First-principles data

Within harmonic transition-state theory on optB88-vdW//rev-vdW-DF2, the dissociation of adsorbed HCN into adsorbed CH and N on the Si/Ti-terminated Ti₅Si₃(0001) surface (remark: the same calculation in rev-vdW-DF2 missed its lab check on barriers; the program warned about an electronic state) is found to have a lg(k_fwd/s⁻¹) at 200 °C of -2.2, a lg(k_fwd/s⁻¹) at 300 °C of 0.5, a lg(k_fwd/s⁻¹) at 400 °C of 2.4 and a log10 γ at 300 °C, γ = reaction probability per gas-surface collision of 0.0.
Within r2SCAN+rVV10//rev-vdW-DF2, the reaction Rh(CH2CHCHCH2)(Cp)* → Rh(CH2CHCHCH)(Cp)* + H* on Rh(111) precovered with 1.9 (Cp) per nm² (surface cell area 1.57 nm²) (remark: the same calculation in rev-vdW-DF2 missed its lab check on clean surfaces' barriers; an adsorbate's ring lies on the surface, and has nearly left its metal; an adsorbed state may be short-lived; the slab's lower magnetic state isn't used) is found to have an Ea from the adsorbed reactant of 0.52 eV.
A neutral Sb atom on As's site in clean InAs(001)-β2(2×4) (2.96 nm² surface cell) was studied in rev-vdW-DF2//r2SCAN+rVV10 (remark: r2SCAN+rVV10 missed its lab check), where its energy of segregation from the seventh to the first (top) atomic layer, negative when favourable equals -0.35 eV, its segregation energy from the seventh atomic layer to the third atomic layer (a fourfold site) (negative if favourable) equals -0.24 eV, its segregation energy from the seventh atomic layer to the third atomic layer (a threefold site next to one anion) (negative if favourable) equals -0.38 eV and its seventh-to-fifth-layer segregation energy, negative if favorable equals -0.11 eV.
Within PBEsol on HSE06 geometries, Cr on Sn's site in rutile SnO2 (space group P42/mnm) (charge 0, spin 1, about D2h symmetry, nucleus: Sn with 6 O at 2.05 to 2.11 Å, 3.68 Å from the atom with the most spin, mean of 4 alike) (remark: the isotropic part lacks core polarization) is found to have an isotropic ¹¹⁹Sn hyperfine coupling constant A_iso of -56.2 MHz and an anisotropic part (A∥ − a)/2 of the ¹¹⁹Sn hyperfine interaction of -2.19 MHz.
a Ga dangling bond (backed by three N) near the interface of HfO2 on GaN(0001) (0.7 Å into the GaN from interface 1, the Ga face, (0001), of GaN against HfO2, total charge 0, reaction: Ga• + H2O → Ga-OH + H) was studied in r2SCAN meta-GGA (remark: one path at one site in one model; the end was held apart, and is no minimum; the released atom ends up bonded, not free; a doubtful saddle; no saddle lies above both ends; not checked against measurements), where its reverse reaction barrier equals 0.00 eV.
A C atom (in a molecule with no bond to the surface; bonded to H, 2 C and Ru; one of 10 alike) of intact adsorbed RuCp2 on Al₂O₃ (amorphous, 7.2 surface OH per nm²) (surface concentration Γ = 0.90 nm⁻²) was studied in HSE06 ΔSCF on r2SCAN+rVV10 geometries (remark: its lab check passed, but had no case like this; one small patch, and a learned potential made the glass; the surface is metastable, as it has a lower form), where its C 1s BE (vs. E_vac of the adsorbate-free surface, one-point calibration to experiment) equals 289.49 eV.
a regular Ga-O bond near the interface of amorphous SiO2 on β-Ga2O3(-201) (0.0 Å into the β-Ga2O3 from interface 1, total charge 0, reaction: Ga-O + HF → Ga-F + H-O) was studied in r2SCAN meta-GGA (remark: one path at one site in one model; a route with other bond changes is lower; may include a change elsewhere in the stack; only H's modes are counted, with one too many at the saddle; not checked against measurements), where its vibrational zero-point term in the forward activation barrier for ¹H equals -0.068 eV, its zero-point energy contribution to the forward reaction barrier for deuterium equals -0.048 eV, its ΔZPE‡_rev (H) equals -0.083 eV, its ΔZPE‡_rev (D) equals -0.059 eV, its zero-point energy of the products minus that of the reactants, with hydrogen equals 0.014 eV and its ΔZPE of reaction for D equals 0.010 eV.
Within PBEsol on HSE06 geometries, a Nb dopant on a Hf site paired with a Zr dopant on a Hf site in monoclinic HfO₂ (space group P2₁/c) (charge -1, spin 1, about C1 symmetry, nucleus: Hf with 7 O at 2.06 to 2.25 Å, 3.39 Å from the atom with the most spin) is found to have an integrated spin magnetization in the atom's Voronoi volume of 0.014 electrons.
An In atom (with a share of the trapped electrons; neighbours O at 2.10, 2.18, 2.21 and 2.39 Å; nearest metal In at 2.92 Å; 1.88 Å from the defect) at an O vacancy (charge 0; the missing O was bonded to 4 In; nearest metals In at 1.9 Å, In at 2.2 Å, In at 2.3 Å, In at 2.7 Å and In at 3.9 Å) in amorphous In-Ga-Zn oxide (In:Ga:Zn = 4:1:1) was studied in r2SCAN meta-GGA (remark: such values missed their lab check, which had only other elements; a learned potential made the glass; the sign means little, as η is near 1), where its ¹¹⁵In nuclear quadrupole coupling constant (C_Q) equals 169 MHz and its EFG asymmetry parameter η equals 0.95.
Within binary-encounter-Bethe (BEB) theory on G0W0 levels//ωB97X-D3(BJ), gaseous CrCp(CO)2(NO) (name: dicarbonyl(cyclopentadienyl)(nitrosyl)chromium) (remark: not checked against measurements) is found to have a total EI cross section (50 eV) of 22.6 Å², a total EI cross section (70 eV) of 24.6 Å², a total EI cross section (100 eV) of 24.7 Å², a total EI cross section (200 eV) of 20.6 Å², a total EI cross section (500 eV) of 12.6 Å² and a total EI cross section (1000 eV) of 7.79 Å².
Within transition-state theory with Eckart tunneling on ωB97M-V//ωB97X-D3(BJ), the gas-phase silylation ScBr3 + Si2Cl6 → Sc(SiCl3)Br2 + SiBrCl3 (remark: not checked against measurements) is found to have a base-10 logarithm of the limiting high-pressure rate constant k∞ in cm³ molecule⁻¹ s⁻¹ at 100 °C of -26.3, a base-10 logarithm of the limiting high-pressure rate constant k∞ in cm³ molecule⁻¹ s⁻¹ at 200 °C of -24.1, a base-10 logarithm of the limiting high-pressure rate constant k∞ in cm³ molecule⁻¹ s⁻¹ at 300 °C of -22.6 and a base-10 logarithm of the limiting high-pressure rate constant k∞ in cm³ molecule⁻¹ s⁻¹ at 400 °C of -21.5.
Be diffusion by exchange with a vacancy in TaSi₂ (space group P6₂22) (Si sublattice, paired with V_Si, rich limits at the elemental references or the onset of spontaneous vacancy formation, other compounds not considered) was studied in RPBE on r2SCAN geometries (remark: the same calculation in r2SCAN missed its lab check; diffusion in real samples may be far faster), where its Ta-rich activation energy for diffusion via equilibrium vacancies equals 2.09 eV and its Si-rich activation energy for diffusion via equilibrium vacancies equals 2.76 eV.